Computed values

Q: What does r2SCAN meta-GGA give for LaSiBO5 in P31?
A: The boron 2p occupation number per atom is 1.0, the band center ε_2p − E_VBM of occupied B states is -5.98 eV, the oxygen 2p occupation number per atom is 5.0 and the band center ε_2p − E_VBM of occupied O states is -2.88 eV.

Q: What does r2SCAN+rVV10 give for C13H10N2O3 in P-1?
A: The carbon 2p occupation number per atom is 2.7, the band center ε_2p − E_VBM of occupied C states is -5.37 eV, the hydrogen 1s occupation number per atom is 0.7, the band center ε_1s − E_VBM of occupied H states is -6.63 eV, the oxygen 2p occupation number per atom is 4.3 and the band center ε_2p − E_VBM of occupied O states is -4.78 eV.